Task: estimate the DFT (PBEsol) result for CdHgZn2Se4 (space group P-42m) (+4.5% shear strain between [110] and [001]).
Answer: E$_{strain}$ 4.583 meV atom⁻¹ and stress in shear 1.293 GPa

Task: estimate the GFN1-xTB (tight binding) result for rhombohedral ordered PbSe$_{0.8}$Te$_{0.2}$ (space group R$\bar{3}$m) ((0001) biaxial strain, ε = +1%).
Answer: E$_{strain}$ 1.499 meV atom⁻¹ and mean in-plane normal stress in the tension-positive convention 0.879 GPa

Q: What does CHGNet 0.3.0+D3(BJ) (machine-learned potential) give for 3R-MoS2 (space group R3m) (-2.4% biaxial strain in the (0001) plane)?
A: The E$_{strain}$ is 15.85 meV atom⁻¹ and the mean in-plane normal stress in the tension-positive convention is -6.349 GPa.

Q: What does TM give for HgTe (space group F-43m) (-1.5% uniaxial strain along [110])?
A: The E$_{strain}$ is 0.660 meV atom⁻¹ and the uniaxial stress σ (positive in tension) is -0.435 GPa.

Q: What does PET-MAD-S 1.6 (machine-learned potential) give for orthorhombic CaAg$_4$P$_2$ (space group Cmmm) ((001) biaxial strain, ε = +0.8%)?
A: The E$_{strain}$ is 0.836 meV atom⁻¹ and the mean in-plane normal stress in the tension-positive convention is 0.875 GPa.

Q: What does MACE-MPA-0 (machine-learned potential) give for rhombohedral Ba$_2$LaNbO$_6$ (space group R$\bar{3}$) ((0001) biaxial strain, ε = -0.8%)?
A: The E$_{strain}$ is 1.354 meV atom⁻¹ and the mean in-plane normal stress in the tension-positive convention is -1.619 GPa.

Task: estimate the LDA+U result for rhombohedral Mg$_4$ZnS$_3$Se$_2$ (space group R3m) (under biaxial strain of +1% in the (0001) plane, other dimensions fixed).
Answer: E$_{strain}$ 1.872 meV atom⁻¹ and mean in-plane normal stress in the tension-positive convention 1.364 GPa

Q: What does r2SCAN meta-GGA give for chalcopyrite zinc germanium diarsenide ((001) biaxial strain, ε = +2.4%)?
A: The E$_{strain}$ is 8.662 meV atom⁻¹ and the mean in-plane normal stress in the tension-positive convention is 2.481 GPa.

Task: estimate the DFT (PBEsol) result for trigonal BaCa$_2$P$_2$ (space group P$\bar{3}$m1) (under uniaxial strain of +3% in the [11$\bar{2}$0] direction).
Answer: E$_{strain}$ 4.263 meV atom⁻¹ and uniaxial stress σ (positive in tension) 1.544 GPa

Q: What does DFT (PBEsol) give for tetragonal ordered Mg$_{0.5}$Zn$_{0.5}$Te (space group I$\bar{4}$2d) (under biaxial strain of +1% in the (110) plane, other dimensions fixed)?
A: The E$_{strain}$ is 1.810 meV atom⁻¹ and the mean in-plane normal stress in the tension-positive convention is 0.930 GPa.

Task: estimate the r2SCAN meta-GGA result for trigonal InGa$_5$As$_6$ (space group P31m) (under uniaxial strain of -3% in the [11$\bar{2}$0] direction).
Answer: E$_{strain}$ 7.730 meV atom⁻¹ and uniaxial stress σ (positive in tension) -3.477 GPa

Q: What does DFT (PBEsol) give for orthorhombic AlInSbBi (space group Pmm2) ((010) biaxial strain, ε = -2.4%)?
A: The E$_{strain}$ is 9.908 meV atom⁻¹ and the mean in-plane normal stress in the tension-positive convention is -2.013 GPa.

Task: estimate the DFT (PBEsol) result for monoclinic Li$_2$Zn$_2$AsP (space group Cm) (under uniaxial strain of +2.4% in the [100] direction).
Answer: E$_{strain}$ 2.892 meV atom⁻¹ and uniaxial stress σ (positive in tension) 2.470 GPa

Task: estimate the r2SCAN meta-GGA result for triclinic CsSnGaF$_6$ (space group P1) (under uniaxial strain of -1.2% in the [001] direction) (remark: doubtful).
Answer: E$_{strain}$ 0.113 meV atom⁻¹ and uniaxial stress σ (positive in tension) -0.169 GPa

Task: estimate the CHGNet 0.3.0 (machine-learned potential) result for tetragonal barium dioxide (under uniaxial strain of -1.5% in the [110] direction).
Answer: E$_{strain}$ 1.432 meV atom⁻¹ and uniaxial stress σ (positive in tension) -1.551 GPa

Q: What does CHGNet 0.3.0 (machine-learned potential) give for MgZnPbSnS4 (space group P2/m) (+1.2% uniaxial strain along [010])?
A: The E$_{strain}$ is 0.307 meV atom⁻¹ and the uniaxial stress σ (positive in tension) is 0.360 GPa.